DFT results

Calculations on cyclo-CCH(O)CH2CH2CCHCH2CH2_ads at the Rh(111) surface with rev-vdW-DF2 yield a nearest surface Rh distance from adsorbate O of 1.96 Å, a nearest surface Rh distance from adsorbate C of 2.04 Å, a nearest surface Rh distance from adsorbate H of 1.92 Å, a d(O–C) in the adsorbate of 1.41 Å, a longest C-C bond length in the adsorbate of 1.55 Å and a d(C–H) in the adsorbate of 1.15 Å.